Computed values

Task: estimate the r2SCAN ΔSCF on r2SCAN+rVV10 geometries result for a surface Si atom (bonded to 3 Si, and to Al of the adsorbate; 0.2 Å below the adsorbate-free surface's top heavy atom) beside reacted AlMe2(OiPr) (split into C4H10AlO (on Si) and CH3 (on Si)) on clean Si(100)-p(2×2) surface with asymmetric dimers (coverage 0.85 per nm²) (remark: its lab check passed, but had no case like this; other products may be lower).
Answer: Si 2p3/2 core-electron binding energy (CEBE) from the adsorbate-free substrate's vacuum level on a scale anchored to one measured line 104.29 eV, binding energy offset of the silicon 2p3/2 photoemission peak from the substrate's own peak 0.05 eV, initial-state part of BE(Si 2p3/2) − BE(substrate Si 2p3/2) 0.03 eV and Si 2p3/2 final-state shift vs. the substrate line 0.02 eV

Q: What does r2SCAN ΔSCF on r2SCAN+rVV10 geometries give for hydroxylated α-quartz SiO2(0001) (9.7 geminal OH/nm²) (remark: its lab check passed, but had no case like this)?
A: The BE(Si 2p3/2) relative to E_vac for interior atoms ~5 Å beneath the surface (single-line experimental calibration) is 108.69 eV and the BE(O 1s) relative to E_vac for interior atoms ~5 Å beneath the surface (single-line experimental calibration) is 538.00 eV.

Q: What does r2SCAN ΔSCF on r2SCAN+rVV10 geometries give for a surface Si atom (bonded to 4 Ni and Si, and to Ga of the adsorbate; 0.2 Å above the adsorbate-free surface's top heavy atom; one of 2 alike) beside reacted GaCl3 (split into Cl2Ga (on Ni and Si) and Cl (on Si)) on bare (010) surface of NiSi (space group Pnma, b < a and b < c) (coverage 0.89 per nm²) (remark: its lab check passed, but had no case like this; the thin slab distorts; the surface is metastable, as it has a lower form; other products may be lower)?
A: The Si 2p3/2 BE (vs. E_F, one-point calibration to experiment) is 98.88 eV, the binding energy offset of the silicon 2p3/2 photoemission peak from the substrate's own peak is -0.69 eV, the initial-state part of BE(Si 2p3/2) − BE(substrate Si 2p3/2) is -0.58 eV and the Si 2p3/2 final-state shift vs. the substrate line is -0.11 eV.

Task: estimate the PBEsol ΔSCF on r2SCAN+rVV10 geometries result for a surface Si atom (bonded to 3 Co and 2 Si, and to 2 O of the adsorbate; 0.1 Å above the adsorbate-free surface's top heavy atom) beside intact adsorbed O3 on clean Si-Co-Si trilayer-terminated CoSi2(111) (coverage 0.91 per nm²) (remark: its lab check passed, but had no case like this; at best metastable, as a reacted form is lower).
Answer: Si 2p3/2 BE (vs. E_F, one-point calibration to experiment) 100.43 eV and binding energy offset of the silicon 2p3/2 photoemission peak from the substrate's own peak 0.85 eV

Task: estimate the r2SCAN ΔSCF on r2SCAN+rVV10 geometries result for a Si atom (bonded to 2 H and 2 I) of intact adsorbed SiH2I2 on O-covered Mo(110) (0.50 ML, threefold sites, 2×1) (coverage 0.89 per nm²) (remark: its lab check passed, but had no case like this; at best metastable, as a reacted form is lower).
Answer: Si 2p3/2 BE (vs. E_F, one-point calibration to experiment) 101.41 eV